Simulation summary

According to r2SCAN, Sr2Pd5Si3 in Ibam has a ħω_p of 3.08 eV, an rms Fermi velocity ⟨v_F²⟩^(1/2) of 4.13 ×10⁵ m/s, a ρ0λ product of 23.0 ×10⁻¹⁶ Ω m², a minimum unscreened plasma frequency of 2.32 eV, a maximum plasma frequency of 3.97 eV and a ρλ along the most favorable axis of 14.6 ×10⁻¹⁶ Ω m².
According to r2SCAN, intermetallic TaPdAu4 in C2/m, #12 has a ħω_p of 3.94 eV, an rms Fermi velocity ⟨v_F²⟩^(1/2) of 4.44 ×10⁵ m/s, a ρ0λ product of 15.9 ×10⁻¹⁶ Ω m², a minimum unscreened plasma frequency of 3.55 eV, a maximum plasma frequency of 4.41 eV and a ρλ along the most favorable axis of 12.7 ×10⁻¹⁶ Ω m².